Calculated properties

Ni2Te (P4/nmm) by r²SCAN → ρ 9.20 g/cc, formation energy ΔE_cp relative to the most competing phases 112 meV per atom, E_coh 3.88 eV/atom, electronic DOS g(E_F) 0.77 per eV per atom
rhombohedral KSc3S4 (R-3m, no. 166) by r²SCAN+rVV10 → ρ 3.15 g/cc, formation energy ΔE_cp relative to the most competing phases 10 meV per atom, E_coh 5.33 eV/atom, electronic DOS g(E_F) 0.41 per eV per atom
tetragonal Hf5Pb2C3 (I4/mmm, no. 139) by r²SCAN → ρ 12.36 g/cc, E_coh 6.65 eV/atom, electronic DOS g(E_F) 0.685 per eV per atom
monoclinic RbYSn2O6 (P2_1/c, no. 14) by r²SCAN+rVV10 → ρ 6.05 g/cc, formation energy ΔE_cp relative to the most competing phases 67 meV per atom, E_coh 5.31 eV/atom
hexagonal LiGeSi2As3 (P6_3/m, no. 176) by r²SCAN+rVV10 → ρ 3.49 g/cc, formation energy ΔE_cp relative to the most competing phases 33 meV per atom, E_coh 3.71 eV/atom
FeSi-type OsSi by r²SCAN → ρ 13.46 g/cc, E_coh 6.77 eV/atom [measured: density 13.71 g/cm³ (FeSi type)]
Na3V5O14 (P31m) by r²SCAN → ρ 2.96 g/cc, formation energy ΔE_cp relative to the most competing phases 51 meV per atom, E_coh 5.47 eV/atom
C15 LaOs2 (Fd-3m) by r²SCAN+rVV10 → ρ 15.14 g/cc, E_coh 7.15 eV/atom, electronic DOS g(E_F) 1.058 per eV per atom
Ta12Ge2C11 (P-3m1) by r²SCAN → ρ 13.60 g/cc, E_coh 8.09 eV/atom, electronic DOS g(E_F) 0.368 per eV per atom
Sr2Sc5O9 (C2/m) by r²SCAN → ρ 4.55 g/cc, E_coh 6.65 eV/atom, electronic DOS g(E_F) 0.078 per eV per atom
triclinic Ba4Mn4CrO3(PO4)(P2O7)3 (P1, no. 1) by r²SCAN+U → ρ 4.18 g/cc, formation energy ΔE_cp relative to the most competing phases 25 meV per atom
cubic Lu2Ge2O7 by r²SCAN → ρ 8.47 g/cc, formation energy ΔE_cp relative to the most competing phases -47 meV per atom, E_coh 6.09 eV/atom
CsAlO2 (Fd-3m) by r²SCAN → ρ 4.75 g/cc, formation energy ΔE_cp relative to the most competing phases -161 meV per atom, E_coh 5.26 eV/atom
α-MoB by r²SCAN → ρ 8.61 g/cc, formation energy ΔE_cp relative to the most competing phases -107 meV per atom, E_coh 6.42 eV/atom, electronic DOS g(E_F) 0.31 per eV per atom [measured: density 8.77 g/cm³ (α, tetragonal)]
SrGa2Si2O8 (C2/c) by r²SCAN → ρ 3.74 g/cc, formation energy ΔE_cp relative to the most competing phases 19 meV per atom, E_coh 5.81 eV/atom
Ta2NbB6 (P6/mmm) by r²SCAN → ρ 10.48 g/cc, formation energy ΔE_cp relative to the most competing phases 44 meV per atom, E_coh 7.32 eV/atom, electronic DOS g(E_F) 0.34 per eV per atom